DFT results

Within MS-PBEl, AgAl5 [P-3m1] is found to have a DOS near E_F (about ±0.2 eV) of 0.402 states/eV per atom. Ga2BPAs2 [Imm2] was studied in DFT-r2SCAN, where its conduction-band effective mass equals 0.30 m_e. PdNiIn2Bi [P3m1] was studied in HSE12s, where its DOS near E_F (about ±0.2 eV) equals 0.371 states/eV per atom. Ti3VC2P2 [P-3m1] (+3.6% uniaxial strain along [0001]) was studied in MACE-MPA-0 (machine-learned potential), where its E_strain equals 11.05 meV atom⁻¹ and its tension-positive uniaxial stress equals 8.175 GPa. Within rVV10, C4H12Sb10S8 [P-1] (at 2 GPa) is found to have a cell volume per atom of 18.7 A^3/atom. Within DFT (LDA), ordered Bi2S1.5Te1.5 [Cm] (+1.5% biaxial strain in the (0001) plane) is found to have a m_h* (harmonic average over directions) of 0.327 m_e. Zn4PbTe5 [R-3m] was studied in DFT-HSE06, where its calculated band-gap energy equals 0.00 eV. C4O6 [P21/c] was studied in rVV10, where its calculated band-gap energy equals 3.32 eV. LiFeBr2I2 [C2] (-1.5% biaxial strain in the (001) plane) was studied in rSCAN, where its net magnetic moment μ equals 0.00 μ_B/atom. As2O2Se [I4/mmm] was studied in DFT-PBEsol, where its DOS near E_F (about ±0.2 eV) equals 0.065 states/eV per atom. NaBrF2 [R-3m] (-2.4% biaxial strain in the (0001) plane) was studied in DFT-HSE06, where its unit cell dimension a equals 3.697 angstrom, its unit-cell parameter c equals 18.09 angstrom, its volumetric mass density equals 3.278 g/cm^3, its mean NN distance equals 2.076 angstrom, its shortest center-to-vertex distance in the Na coordination polyhedron equals 2.374 angstrom and its distance from sodium to the furthest atom in its first coordination sphere equals 2.374 angstrom. Within DFT-PBEsol, AlGaS2Se [Cm] is found to have a lowest ω_opt(Γ) (< 0 if imaginary) of 45.34 cm⁻¹. Au2CdSiSe4 [Pmn21] was studied in DFT-PBEsol, where its median energy of optical excitations equals 3.830 eV. Within DFT-PBEsol, HgZn6S7 [R3m] is found to have a calculated band-gap energy of 0.93 eV. InGa5P2Sb4 [P3m1] (-0.75% biaxial strain in the (0001) plane) was studied in DFT-PBEsol, where its cell volume per atom equals 26.2 A^3/atom. MnGe4Te5 [I4] was studied in DFT-PBEsol (remark: not the ground state), where its cell volume per atom equals 25.2 A^3/atom. monoclinic Cu2GeS3 was studied in DFT-r2SCAN, where its strong-absorption edge at α = 10 × 10⁴ cm⁻¹ equals 1.256 eV, its R(589 nm) equals 29.60 %, its index of refraction at 589 nm equals 3.027, its Im(ñ) at 589 nm equals 0.992, its index of refraction at 193 nm equals 2.277 and its Im(ñ) at 193 nm equals 1.493. Within rVV10, C10H10Cl2CdN6O2 [P-1] (+1.2% biaxial strain in the (001) plane) is found to have an E_strain of 0.294 meV atom⁻¹ and a mean in-plane stress (negative in compression) of 0.378 GPa. Within MACE-MPA-0 (machine-learned potential), NbZr2SiC4 [P3m1] is found to have a cell volume per atom of 14.6 A^3/atom. TiIrCuIn [F-43m] (+1.6% biaxial strain in the (111) plane) was studied in MACE-MPA-0 (machine-learned potential), where its cell volume per atom equals 16.1 A^3/atom. Zr3CrAl3Si2 [P-62m] was studied in SevenNet-l3i5 (machine-learned potential), where its bulk modulus B equals 126 GPa. Within DFT-PBEsol, LiLa2FeO6 [R-3] (-1.5% uniaxial strain along [0001]) (remark: not the ground state) is found to have a net magnetic moment μ of 0.30 μ_B/atom. Within DFT-r2SCAN, La3Cu4Ge4 [I-43m] is found to have a DOS near E_F (about ±0.4 eV) of 0.503 states/eV per atom. Within PET-OMAD-S (machine-learned potential), Y3ZrIr2Rh2 [P4mm] is found to have a cell volume per atom of 18.9 A^3/atom.